Simulation summary

SiMe3Cl adsorbed on fluorinated bixbyite In2O3(111), with 3.4 bridging F per nm², coverage 0.56 per nm², intact
functional: r²SCAN+rVV10
remark: not checked against measurements; at best metastable, as a reacted form is lower in r2SCAN+rVV10
adsorption energy (negative if bound): -0.93 eV

Cu adatom on free-standing phosphorene
functional: r²SCAN+rVV10
remark: not checked against measurements
binding energy of the free neutral atom to the sheet (positive if bound): 2.60 eV

HCl_ads → Cl_ads + H_ads on θ-CuAl2(001), Al-terminated
functional: r²SCAN+rVV10//rev-vdW-DF2
remark: not checked against measurements
ΔE_rxn (species adsorbed separately): -1.49 eV

gas-phase SH⁺ formation via e⁻ + Hf(SH)3 → Hf(SH)2 + SH⁺ + 2e⁻
functional: ωB97M-V//ωB97X-D3(BJ)
remark: not checked against measurements
0 K thermochemical limit for the reaction: 14.18 eV

amorphous SiO2 with 4.1 OH per nm², reaction O-H* + APTES → O-Si(OEt)2(C3H8N)* + EtOH (APTES = (3-aminopropyl)triethoxysilane), 1.45 nm² cell
functional: r²SCAN+rVV10
remark: not checked against measurements; one patch of a glass that a learned potential made; the slab has a lower form
ΔE_rxn (separated reactants → adsorbed products): -1.28 eV
energy of the separated products relative to the separated reactants: -1.00 eV
reaction energy including product desorption, relative to the separated reactants, with the surface annealed: -1.13 eV
reaction energy for desorption of the gaseous product: 0.29 eV

bare Pnma-NiSi(010) (shortest cell edge along b), O atom (in C5CrO5; bonded to C; one of 4 alike) of reacted Cr(CO)6 (split into C5CrO5 (on Ni and Si) and CO (on Ni)), coverage 0.89 per nm²
functional: RPBE ΔSCF on r²SCAN+rVV10 geometries
remark: not checked against measurements; the thin slab distorts; the surface is metastable, as it has a lower form; other products may be lower
chemical shift of the oxygen 1s binding energy relative to oxygen bonded to carbon in Cr(CO)6 vapour, corrected by adding the work function of the adsorbate-free surface: -2.69 eV

gas-phase dissociation HfCpMe2⁺ → HfCpMe + CH3⁺
functional: ωB97M-V//ωB97X-D3(BJ)
remark: not checked against measurements; spin-contaminated
D(0 K): 6.90 eV

clean amorphous InGaZnO4 surface, surface O atom (bonded to Ga, Zn and In, and to Si of the adsorbate; 1.8 Å below the adsorbate-free surface's top heavy atom) beside intact adsorbed SiF4, coverage 0.86 per nm²
functional: r²SCAN ΔSCF on r²SCAN+rVV10 geometries
remark: its lab check passed, but had no case like this; one small patch, and a learned potential made the glass
O 1s XPS peak position on a binding-energy scale zeroed at the adsorbate-free surface's vacuum level and calibrated with one measured line: 536.92 eV
XPS chemical shift of O 1s from the substrate component: 0.88 eV
O 1s core-level shift excluding final-state screening, relative to the same line of the substrate: 0.57 eV
O 1s final-state shift vs. the substrate line: 0.31 eV

zinc blende SiGe, Mn at an interstitial site, an ordered alloy, net spin 5 μB at charge +2 and 4 μB at charge +1
functional: DD-r²SCAN
remark: from an extrapolated curve; such barriers missed their lab check, and real ones can be far lower
electron capture barrier Eb (classical, CCD, initial charge state q = +2): 1.41 eV

reaction Ir(CH2CHCH2)* + O* → Ir(CH2CHCH)* + OH* on the Ir(211) surface
functional: harmonic transition-state theory on rev-vdW-DF2
remark: this method missed its lab check on barriers
log10 of the forward rate constant in s⁻¹ at 200 °C, per site at unit coverages: -1.0
log10 of the forward rate constant in s⁻¹ at 300 °C, per site at unit coverages: 1.4
log10 of the forward rate constant in s⁻¹ at 400 °C, per site at unit coverages: 3.1
log10 of the backward rate constant in site⁻¹ s⁻¹ at 300 °C and unit coverages: 0.9

aluminum-doped tetragonal Hf0.5Zr0.5O2 (space group P42/nmc) with Al on 6.25% of its cation sites and compensating vacancies on 1.56% of its O sites, clamped to the polar phase's (001) plane at -2% biaxial strain, in its own lowest orientation, one quasi-random Hf15Zr15Al2O63 cell
functional: HSE06 on r²SCAN+rVV10 geometries
remark: not checked against measurements
calculated band gap Eg (counting any defect levels): 5.7 eV

polar Pca2₁ phase of Hf0.5Zr0.5O2 with 6.25 cat.% Si, (111) film at -1% biaxial strain, one quasi-random Hf15Zr15Si2O64 cell, lowest unconstrained path found for polarization reversal in 32 formula units
functional: DFT-LDA
remark: not checked against measurements; the path passes a structure below both polar states
ferroelectric switching barrier: 8.8 meV per formula unit

fragmentation of gaseous Al(SH)2 into Al(SH) and SH⁻ upon electron capture
functional: B2GP-PLYP-D3(BJ)//ωB97X-D3(BJ)
remark: not checked against measurements
0 K thermochemical limit for the reaction: 0.11 eV

hydroxylated α-Al2O3(0001) surface with 15.3 bridging OH groups per nm², band of the rock of CH3 bonded to N (the 3rd highest in wavenumber of 3 such; 2 modes per cell) at the reacting site after the step O-H* + SiMe2(NMe2)2 → O-SiMe2(NMe2)* + HNMe2, 1.4 nm² cell
functional: DFT (PBEsol)
remark: not checked against measurements; the product may have lower forms; rough, from few k-points
IR band intensity per simulation cell (sum over both field directions parallel to the surface): 17 km/mol

the gas-phase ion-pair formation e⁻ + V(O)H → VH⁺ + O⁻ + e⁻
functional: B2GP-PLYP-D3(BJ)//ωB97X-D3(BJ)
remark: not checked against measurements
0 K thermochemical limit for the reaction: 12.06 eV

aqueous [SnF2(OH)2(H2O)2], octahedral, singlet
functional: B3LYP-D4/C-PCM with 12 explicit outer waters
average Sn–F bond length: 2.030 Å
mean Sn–O(hydroxo) distance: 2.024 Å
mean Sn–O(H2O) bond length: 2.151 Å
no. of H-bonds donated to outer H₂O: 6
nHB accepted from outer-shell waters: 5